DFT results

| compound | case | functional | remark | shortest In–C bond [Å] | length of the longest indium–carbon bond [Å] | d_min(In_ads–O_surf) [Å] | largest In(adsorbate)–O(surface) bond distance [Å] | Δz above the uppermost heavy atom of the adsorbate-free surface [Å] |
|---|---|---|---|---|---|---|---|---|
| hydroxylated monoclinic HfO2(-111) surface (2.3 terminal OH/nm², 2.3 bridging OH/nm²) | In atom (in C2H6In; bonded to 2 C, and to 2 O of the surface) of the adsorbed product of the step O-H* + InMe3 → O-InMe2* + CH4, coverage 0.76 per nm² | r2SCAN+rVV10 | the product may have lower forms | 2.15 | 2.16 | 2.14 | 2.20 | 1.2 |